Calculated properties

With r²SCAN, we obtain for NiAs-type magnesium selenide a calculated minimum direct band gap of 3.25 eV. Experimentally, MgSe (zinc blende, F-43m) has a band gap of 4.05 eV (300 K).
With HSE, we obtain for CsLiMnCl6 (P312) a calculated minimum direct band gap of 2.39 eV.
Calculations on NaMo₃O₈ (C2/m) with HSE yield a calculated minimum direct band gap of 2.31 eV.
With HSE, we obtain for orthorhombic Gd₂TiO₅ a calculated minimum direct band gap of 5.25 eV.
Calculations on C₁₀H₁₇N₃O₅S (P2₁) with HSE yield a calculated minimum direct band gap of 3.35 eV and a calculated band-gap energy (incl. SOC) of 3.35 eV.
Calculations on RbTl₂MnCl₅ (I4/mcm) with HSE yield a calculated minimum direct band gap of 4.02 eV and a calculated band-gap energy (incl. SOC) of 3.78 eV.
With HSE, we obtain for C20H12MnN2O4 (C2/c) a calculated minimum direct band gap of 2.63 eV.
With r²SCAN, we obtain for Rb₅SbO₅ (C2) a calculated minimum direct band gap of 1.98 eV and a calculated band-gap energy (incl. SOC) of 1.80 eV.
With GW (G0W0@r2SCAN), we obtain for zinc gallium oxide (Imma) a calculated minimum direct band gap of 3.95 eV, a Z factor at the valence band edge of 0.78, a Z factor at the conduction band edge of 0.84, a calculated band-gap energy (incl. SOC) of 3.95 eV and a calculated spin-orbit-corrected direct band-gap energy of 3.95 eV.
Calculations on ZnNiCoF₆ (P3̄1c) with HSE yield a calculated minimum direct band gap of 4.96 eV.
Calculations on tripotassium orthovanadate (I4̄2m) with HSE yield a calculated minimum direct band gap of 5.26 eV and a calculated band-gap energy (incl. SOC) of 5.19 eV.
With HSE, we obtain for SrHBr₃ (Pna2₁) a calculated minimum direct band gap of 5.58 eV and a calculated band-gap energy (incl. SOC) of 5.53 eV.
Calculations on NH4GaBP2O8(OH) (P21/c) with HSE yield a calculated minimum direct band gap of 6.93 eV and a calculated band-gap energy (incl. SOC) of 6.93 eV.
Calculations on Sr₄SnN₄ (P1̄) with r²SCAN yield a calculated minimum direct band gap of 1.19 eV and a calculated band-gap energy (incl. SOC) of 1.07 eV.
With HSE, we obtain for gadolinium(III) sulfide (Pnma) a calculated minimum direct band gap of 1.56 eV.
With HSE, we obtain for CdRuTeO6 (P-31c) a calculated minimum direct band gap of 1.88 eV.